Calculated properties

- Mo(PhEt)2 adsorbed on Mo(110) precovered with 4.6 O per nm², 1.75 nm² cell, PhEt: ethylbenzene: rev-vdW-DF2 shortest bond from adsorbate C to surface Mo 2.26 Å, shortest bond from adsorbate H to surface Mo 2.17 Å, longest C-C bond length within the adsorbate 1.53 Å, longest Mo-C bond length within the adsorbate 2.43 Å